ScInAl₂N₄ in No. 82, (001) in-plane biaxial strain of +2% / PBE / strain-induced change in total energy 4.996 meV atom⁻¹ / mean biaxial stress (tension positive) 3.086 GPa
ordered Sn₀.₅Si₀.₅O₂ in No. 187 / PBE / mean atomic volume 22.8 Å³ per atom